cubic sodium astatide (NaAt) [Fm-3m] by r2SCAN+rVV10 → cell volume per atom 35.7 Å3/atom